First-principles data

| crystal | case | method | mean distance from Be to 3 P neighbours (for the defect's Be, 64-site cell, one k-point) [Å] | net spin moment [μB] |
|---|---|---|---|---|
| indium phosphide | S-Be pair (S(P)–Be(In)), charge state 0, C_3v symmetry | r²SCAN | 2.247 | 0 |